First-principles data

[r2SCAN+D3(BJ)] S3 Se2 Te1 Ti3 [No. 146], uniaxial [0001] strain of +2.4%: cell volume per atom = 22.0 Å^3/atom
[HSE06+D3] H4SnNCl3 [R3]: cell volume per atom = 20.1 Å^3/atom
[SevenNet-0 (machine-learned potential)] L12 CrPd₃ (remark: not the ground state): cell volume per atom = 15.0 Å^3/atom
[PET-OMat-S (machine-learned potential)] Pt1 Rh1 V1 W1 [No. 47]: cell volume per atom = 14.6 Å^3/atom